Calculated properties

* pristine Ru(0001), reaction [C9H15N2]* + Ru(EtCp)2 → EtCp* + [C9H15N2]Ru(EtCp)* (Ru(EtCp)2 = bis(ethylcyclopentadienyl)ruthenium) at a full inhibitor layer of 1,3-diisopropylimidazol-2-ylidene (bound by IiPr → C9H15N2* + ½ H2; 1.9 per nm²), 1.57 nm² supercell, gas pressure 10 Pa: transition-state theory on rev-vdW-DF2//r²SCAN+rVV10 (remark: not checked against measurements; from a constrained structure, not a true saddle; with estimated vibrations) log10 k_fwd (k_fwd in s⁻¹, adsorbed reactant) at 250 °C -45.2
* bare TiN(100), reaction [C2H5O]* + HfCl4 → Cl* + [C2H5O]HfCl3 at a full inhibitor layer of ethanol (bound by EtOH → C2H5O* + ½ H2; 6.7 per nm²), 1.78 nm² cell, gas at 10 Pa: transition-state theory on r²SCAN+rVV10 (remark: not checked against measurements; from a constrained structure, not a true saddle; in the adsorbed product the ligand only bridges to the surface; the constraint may raise the top; with estimated vibrations) log10 of the net turnover frequency in s⁻¹ at 150 °C, neglecting competing reactions -16.2, log10 of the net turnover frequency in s⁻¹ at 250 °C, neglecting competing reactions -13.3, log10 of the net turnover frequency in s⁻¹ at 350 °C, neglecting competing reactions -11.3
* pristine Cu(111), reaction [C6H5FN]* + HfCl4 → Cl* + [C6H5FN]HfCl3 at a full inhibitor layer of FC6H4NH2 (bound by FC6H4NH2 → C6H5NF* + ½ H2; 5.4 per nm²), less one molecule per cell,, in-plane cell area 1.48 nm²: optB88-vdW//r²SCAN+rVV10 (remark: not checked against measurements; a lower path may exist; from a constrained structure, not a true saddle; the top may be a constrained point on the way into the layer) transition-state energy referenced to the reactants at infinite separation 0.99 eV
* a-Al2O3 with an OH site density of 7.2 sites/nm², reaction O-H* + MoO2Cl2 → O-MoO2Cl* + HCl at a full inhibitor layer of (dimethylamino)dimethyl(octyl)silane (bound by SiMe2(nOct)(NMe2) + H* → SiC10H23* + C2H7N; 2.7 per nm²), 1.11 nm² supercell, gas pressure 10 Pa: transition-state theory on optB88-vdW//r²SCAN+rVV10 (remark: not checked against measurements; an unconfirmed saddle; one patch of a glass that a learned potential made; the slab has a lower form; with estimated vibrations) log10 of the net turnover frequency in s⁻¹ at 250 °C, neglecting competing reactions -8.6, log10 of the net turnover frequency in s⁻¹ at 400 °C, neglecting competing reactions -7.1, log10 of the net turnover frequency in s⁻¹ at 550 °C, neglecting competing reactions -6.1
* Cu2O(100) with 5.6 bridging OH per nm² (a model of copper's native oxide), carrying the product of O-H* + Ru(dmpd)2 → O-Ru(dmpd)* + Hdmpd, reaction Ru(dmpd)* + H2 → RuH(dmpd)* + H* (with that H on an atom that held the fragment), in-plane cell area 1.43 nm²: rev-vdW-DF2//r²SCAN+rVV10 (remark: not checked against measurements; the precursor's own reaction is doubtful; the reference surface relaxed to a lower form) reaction energy with the products still adsorbed and the surface annealed, referenced to the separated reactants -0.22 eV
* amorphous SiO2 with 4.1 OH per nm², reaction O-H* + HfCp(NMe2)3 → O-Hf(C5H5)(NMe2)2* + HNMe2 (HfCp(NMe2)3 = (cyclopentadienyl)tris(dimethylamido)hafnium) at a full inhibitor layer of benzotriazole (bound by benzotriazole + OH* → C6H4N3* + H2O; 2.1 per nm²), 1.45 nm² cell, gas at 10 Pa: transition-state theory on ωB97M-V//r²SCAN+rVV10 (remark: not checked against measurements; from a constrained structure, not a true saddle; one patch of a glass that a learned potential made; the slab has a lower form; the top may be a constrained point on the way into the layer; with estimated vibrations) log10(k_−1/s⁻¹) for the reverse step at 250 °C 2.7
* pristine Pt(111), (cyclopentadienyl)tris(dimethylamido)hafnium adsorbed, in-plane cell area 1.07 nm²: transition-state theory on optB88-vdW//r²SCAN+rVV10 (remark: not checked against measurements; its electronic state is in doubt) kB T² d ln k_des/dT for molecular desorption at 250 °C 2.61 eV, log10(k_des/s⁻¹) for molecular desorption at 150 °C -7.7, log10(k_des/s⁻¹) for molecular desorption at 250 °C -1.7, log10(k_des/s⁻¹) for molecular desorption at 350 °C 2.3, log10(k_des/s⁻¹) for molecular desorption at 450 °C 5.1
* native oxide of molybdenum, modeled as amorphous MoO3 with 4.1 OH per nm², H2O adsorbed on a full inhibitor layer of acetic acid (bound by AcOH + OH* → C2H3O2* + H2O; 4.1 per nm²), 1.46 nm² supercell, gas pressure 10 Pa: transition-state theory on HSE06-D3(BJ)//r²SCAN+rVV10 (remark: r2SCAN+rVV10 missed its lab check on layers' densities and losses; one patch of a glass that a learned potential made) log₁₀ of the equilibrium fractional surface coverage of the undissociated molecule at 250 °C, reactions excluded -7.7
* β-Si3N4(0001) with 6.0 OH and 6.0 NH per nm², carrying the product of O-H* + Mo(C6H6)2 → O-Mo(C6H6)(C6H6·H)*, reaction Mo(C6H6)(C6H6·H)* + H2 → MoH(C6H6)(C6H6·H)* + H* (with that H on an atom that held the fragment), 1.50 nm² supercell, gas pressure 10 Pa: transition-state theory on r²SCAN+rVV10 (remark: not checked against measurements; a higher saddle may lie on the way; a lower path may exist; the slab has a lower form; with estimated vibrations) log10 of the prefactor of the reaction from the adsorbed state in s⁻¹ at 250 °C 11.0, log10 k_fwd (k_fwd in s⁻¹, adsorbed reactant) at 250 °C 1.3
* native oxide of Co metal (wurtzite CoO(0001) model, 5.7 bridging OH groups per nm²), reaction Ru(tmm)(CO)3 → Ru(tmm)(CO)2* + CO (Ru(tmm)(CO)3 = tricarbonyl(trimethylenemethane)ruthenium) at a full inhibitor layer of (dimethylamino)trimethylsilane (bound by SiMe3(NMe2) + H* → SiC3H9* + C2H7N; 2.8 per nm²), 1.40 nm² supercell, gas pressure 10 Pa: transition-state theory on rev-vdW-DF2//r²SCAN+rVV10 (remark: not checked against measurements; from a constrained structure, not a true saddle; this method nearly closes the oxide's gap; with estimated vibrations) log10 k_fwd (k_fwd in s⁻¹, adsorbed reactant) at 250 °C -21.3
* amorphous HfO2 with 6.7 OH per nm², dicarbonyl(cyclopentadienyl)cobalt adsorbed, 1.19 nm² cell: transition-state theory on HSE06-D3(BJ)//r²SCAN+rVV10 (remark: not checked against measurements; one patch of a glass that a learned potential made) kB T² d ln k_des/dT for molecular desorption at 250 °C 1.00 eV, log10(k_des/s⁻¹) for molecular desorption at 150 °C 6.0, log10(k_des/s⁻¹) for molecular desorption at 250 °C 8.3, log10(k_des/s⁻¹) for molecular desorption at 350 °C 9.8, log10(k_des/s⁻¹) for molecular desorption at 450 °C 10.9
* pristine W(110), reaction Mo(cht)(CO)3 → C10H7MoO3* + H* (by C-H scission; Mo(cht)(CO)3 = tricarbonyl(cycloheptatriene)molybdenum) at a full inhibitor layer of butanethiol (bound by BuSH → C4H9S* + ½ H2; 6.1 per nm²), 1.48 nm² supercell, gas pressure 10 Pa: transition-state theory on rev-vdW-DF2//r²SCAN+rVV10 (remark: not checked against measurements; from a constrained structure, not a true saddle; its electronic state is in doubt; the final products' energy is unknown; the inhibitors move aside, over an unknown barrier; with estimated vibrations) log10 of the net turnover frequency in s⁻¹ at 150 °C, neglecting competing reactions -88.0, log10 of the net turnover frequency in s⁻¹ at 250 °C, neglecting competing reactions -72.1, log10 of the net turnover frequency in s⁻¹ at 350 °C, neglecting competing reactions -61.3
* GaN(0001) surface terminated by OH on three quarters of the top Ga and by H2O on the remaining quarter, RuO4 adsorbed, 1.05 nm² supercell, gas pressure 10 Pa: transition-state theory on rev-vdW-DF2//r²SCAN+rVV10 (remark: not checked against measurements; the polar slab has an unscreened field; the slab has a lower form) log₁₀ of the equilibrium fractional surface coverage of the undissociated molecule at 250 °C, reactions excluded -9.2
* pristine Mo(110), reaction Ru(tmm)(CO)3 → C7H5O3Ru* + H* (by C-H scission; Ru(tmm)(CO)3 = tricarbonyl(trimethylenemethane)ruthenium) at a full inhibitor layer of acetic acid (bound by AcOH → C2H3O* + O* + ½ H2; 3.9 per nm²), less one molecule per cell,, 1.54 nm² supercell, gas pressure 10 Pa: transition-state theory on r²SCAN+rVV10 (remark: not checked against measurements; with estimated vibrations) log10 k_fwd (k_fwd in s⁻¹, adsorbed reactant) at 250 °C 4.3, log10 of the reaction probability per impingement at T = 250 °C -7.7
* AlN(0001), with NH2 on three in four of the top Al atoms and NH3 on the rest, carrying the product of N-H* + MoO2(acac)2 → N-MoO(OH)(acac)2*, reaction MoO(OH)(acac)2* + H2 → MoHO(acac)2* + H2O, in-plane cell area 1.00 nm²: rev-vdW-DF2//r²SCAN+rVV10 (remark: not checked against measurements; the polar slab has an unscreened field; the precursor's own reaction is doubtful; the reference surface relaxed to a lower form) transition-state energy referenced to the reactants at infinite separation 1.66 eV, reaction energy before product desorption, relative to the separated reactants 0.22 eV, overall energy change of reaction from isolated reactants to isolated products 0.78 eV, E_des of the gaseous product 0.56 eV
* amorphous WO3 slab with a surface OH density of 4.1 per nm², modeling the native oxide on tungsten, tricarbonyl(1,3-cyclohexadiene)ruthenium adsorbed, in-plane cell area 1.46 nm²: r²SCAN+rVV10 (remark: not checked against measurements; one patch of a glass that a learned potential made) molecular E_ads, negative for exothermic adsorption -0.80 eV
* bare WC(0001), ending in W, tricarbonyl(trimethylenemethane)ruthenium adsorbed on a full inhibitor layer of (dimethylamino)trimethylsilane (bound by SiMe3(NMe2) → SiC4H12N* + CH3*; 1.1 per nm²), 0.88 nm² cell: transition-state theory on optB88-vdW//r²SCAN+rVV10 (remark: not checked against measurements; with estimated vibrations) kB T² d ln k_des/dT for molecular desorption at 250 °C 3.32 eV, log10(k_des/s⁻¹) for molecular desorption at 150 °C -19.3, log10(k_des/s⁻¹) for molecular desorption at 250 °C -11.7, log10(k_des/s⁻¹) for molecular desorption at 350 °C -6.6
* bare c-TaN(100) (distorted), reaction [C5H4N]* + HfCl4 → Cl* + [C5H4N]HfCl3* at a full inhibitor layer of pyridine (bound by pyridine → C5H4N* + ½ H2; 5.2 per nm²), 1.54 nm² supercell, gas pressure 10 Pa: transition-state theory on optB88-vdW//r²SCAN+rVV10 (remark: not checked against measurements; from a constrained structure, not a true saddle; its electronic state is in doubt; the ideal slab's distortion is peculiar to this cell; the reference layer relaxed to a lower form; with estimated vibrations) log10 k_fwd (k_fwd in s⁻¹, adsorbed reactant) at 250 °C -29.0
* hexagonal La2O3(0001) surface with a hydroxyl density of 10.0 OH/nm², reaction Ru(dmbd)(CO)3 → RuC9H10O3* (in which the surface's O-H bond parts; Ru(dmbd)(CO)3 = tricarbonyl(2,3-dimethylbutadiene)ruthenium), in-plane cell area 1.20 nm²: rev-vdW-DF2//r²SCAN+rVV10 (remark: r2SCAN+rVV10 missed its lab check on barriers; the slab has a lower form; the surface has many forms, and lower ones may exist) activation energy Ea referenced to the adsorbed state 0.56 eV, transition-state energy referenced to the reactants at infinite separation -0.08 eV
* bare TiSi2(001) in the C54 phase, reaction C5H4N* + H2O → pyridine + OH* at a full inhibitor layer of pyridine (bound by pyridine → C5H4N* + H*; 3.8 per nm²), in-plane cell area 1.57 nm²: optB88-vdW//r²SCAN+rVV10 (remark: r2SCAN+rVV10 missed its lab check on layers' densities and losses; other bonds change too; the slab has a lower form) reaction energy before product desorption, relative to the separated reactants -1.73 eV, overall energy change of reaction from isolated reactants to isolated products -0.14 eV, E_des of the gaseous product 1.60 eV
* amorphous TiO2 with adsorbed O-MoH(C5H5)2* (OH density 4.1 per nm²) from the reaction of molybdenocene dihydride with O-H* that releases H2, H2 adsorbed, in-plane cell area 1.46 nm²: rev-vdW-DF2//r²SCAN+rVV10 (remark: not checked against measurements; one patch of a glass that a learned potential made) molecular E_ads, negative for exothermic adsorption -0.10 eV
* hydroxylated (-111) surface of monoclinic ZrO2, with 4.5 bridging OH groups per nm², reaction [C2H3O2]* + HfCl4 → Cl* + [C2H3O2]HfCl3* at a full inhibitor layer of acetic acid (bound by AcOH + OH* → C2H3O2* + H2O; 4.5 per nm²), less one molecule per cell,, in-plane cell area 1.33 nm²: optB88-vdW//r²SCAN+rVV10 (remark: not checked against measurements; a higher saddle may lie on the way; an unconfirmed saddle) transition-state energy referenced to the reactants at infinite separation -1.87 eV, activation energy Ea referenced to the adsorbed state 0.29 eV
* pristine Co(0001), tetrakis(dimethylamido)hafnium adsorbed on a full inhibitor layer of butanal (bound by butanal → C4H7O* + ½ H2; 6.1 per nm²), in-plane cell area 1.47 nm²: r²SCAN+rVV10 d_min(H_molecule–H_inhibitor) 2.14 Å, elevation of the precursor's Hf above the highest non-hydrogen atom of the undisturbed layer 4.2 Å, Bader charge of the adsorbate 0.01 e
* clean (100) face of TiN versus amorphous Si3N4 carrying 4.3 NH2 and 4.3 NH groups per square nanometer, initial uptake of bis(N,N'-diisopropylacetamidinato)cobalt with no inhibitor, precursor supplied at 10 Pa: transition-state theory on r²SCAN+rVV10 (no better than guessing on published processes) (remark: this method missed its lab check on sticking probabilities; first steps on ideal surfaces, not a film's selectivity; one patch of a glass that a learned potential made; the slab has a lower form; this approach missed its lab check on selectivity; uptake on Si3N4 may be too high; uptake on TiN(100) may be too high) decimal log of the ratio of uptake rates on TiN(100) and on Si3N4 at 150 °C 1.0, decimal log of the ratio of uptake rates on TiN(100) and on Si3N4 at 250 °C 1.5, decimal log of the ratio of uptake rates on TiN(100) and on Si3N4 at 350 °C 2.4